Simulation summary

Task: estimate the GGA-PBE result for Pt6Cu2B (platinum copper boride) in Fm-3m, cubic.
Answer: formation energy -0.1 eV/atom